DFT results

Q: What does r2SCAN meta-GGA give for the BaMgO8Si2Sr2 (01-11) surface (space group P-3m1, #164) (remark: may be polar)?
A: The γ_surf is 1.88 J/m^2.

Task: estimate the r2SCAN+DMFT at 600 K with a fixed double counting, paramagnetic result for Heusler AlCo2V.
Answer: DMFT spectral gap in the paramagnetic state 0.0 eV, highest DMFT-calculated instantaneous local moment along the quantization axis 1.79 μB and largest screened local moment along one axis from paramagnetic DMFT 0.50 μB